Rh replacing In (RhIn) (site 2 of 2) in epsilon-indium monoselenide (P$\bar{6}$m2) (substituted fraction x = 1/16) was studied in HSE06+D3(BJ) (remark: doubtful), where its total magnetization of the cell equals 0.500 μB and its largest local magnetic moment (spin contribution) equals 0.328 μB.

A neutral vacancy on the Zn sublattice (VZn) in RuZnSn$_{4}$ (I4/mcm) (supercell size: 24 atoms) was studied in DFT (PBEsol) (remark: doubtful), where its N(E) within ~0.4 eV of E$_{F}$ equals 0.261 states/eV per atom.

In$_{2}$GeSTe$_{2}$ (P3m1) was studied in r2SCAN meta-GGA, where its unit-cell parameter a equals 4.160 angstrom and its c-axis length equals 10.93 angstrom.

A neutral Ni vacancy (site 1 of 3) in RhNi3Ge4 (Pm) (32-atom cell) was studied in HSE06 hybrid DFT, where its N(E) within ~0.4 eV of E$_{F}$ equals 0.236 states/eV per atom.

In$_{2}$GaAl$_{3}$Sb$_{6}$ (Pmm2) was studied in HSE06 hybrid DFT, where its computed largest E$_{g}$ near the Fermi energy equals 1.144 eV and its computed occupied-unoccupied gap equals 1.144 eV.

wurtzite HgS (P63mc) was studied in HSE06 hybrid DFT, where its computed VBM–CBM gap equals 0.5 eV. In the lab, HgS (red HgS, P3121) shows a band gap of 2.1 eV.

Within r2SCAN meta-GGA, CoSn$_{4}$ (100) (P4/nbm) (t$_{film}$ = 9.3 Å) is found to have a surface energy per unit area of 0.8 J m-2.

half-Heusler ScPtSn (110) (t$_{film}$ = 11.2 Å) was studied in PBEsol+SOC, where its WF equals 4.0 eV.

The (001) surface of YCu4P2 (P42/mnm) (5.6 Å film) was studied in optB86b-vdW (remark: doubtful: it includes the strain energy of another functional's geometry), where its surface energy per unit area equals 1.5 J m-2.

A neutral vacancy on the Ge sublattice (VGe) in SnGe$_{2}$SiO$_{8}$ (Cmmm) (vs. pure elements, 24 atoms/cell) was studied in SevenNet-l3i5 (machine-learned potential), where its defect formation enthalpy ΔH$_{f}$ equals 10.3 eV.

A neutral Li-on-Ca antisite (8-fold site) in Li4Ca3Si2N6 (C2/m) (30-atom cell, from the pure elements) was studied in r2SCAN meta-GGA, where its defect formation enthalpy ΔH$_{f}$ equals 2.5 eV.

Within HSE06 hybrid DFT, Mo$_{2}$IrNiGe$_{2}$ (001) (P$\bar{4}$m2) (t$_{film}$ = 18.9 Å) is found to have a WF of 4.2 eV.

Pb replacing Sb (PbSb) in Ti$_{5}$CuSb$_{3}$ (P6$_{3}$/mcm) (substituted fraction x = 1/12) was studied in r2SCAN meta-GGA, where its substitutional energy equals 1.2 eV.

Ru$_{3}$CoAl$_{4}$ (I4/mmm) was studied in r2SCAN+rVV10, where its mean atomic volume equals 13 Å3/atom.

A neutral La interstitial in La2AgIr3Ge4 (C222) (30-atom cell, from the pure elements) was studied in HSE06 hybrid DFT (remark: doubtful: it includes the strain energy of another functional's geometry), where its defect formation enthalpy ΔH$_{f}$ equals 3.9 eV.

A neutral N interstitial (N$_{i}$) in Pd$_{6}$InSb (P$\bar{6}$m2) (supercell size: 24 atoms) was studied in DFT (PBEsol), where its N(E) within ~0.4 eV of E$_{F}$ equals 0.432 states/eV per atom.